When NaLiMnBr2Cl2 (Pm) is calculated with r2SCAN, the average distance between Li and its 6 nearest neighbours is 2.669 Å and the average distance between Na and its 6 nearest neighbours is 2.871 Å.